First-principles data

* Sr3GaAs3 [Pnma]: r2SCAN+rVV10 average volume of strontium atoms by Bader partitioning 20.6 Å³, average volume of gallium atoms by Bader partitioning 15.3 Å³, average volume of arsenic atoms by Bader partitioning 40.5 Å³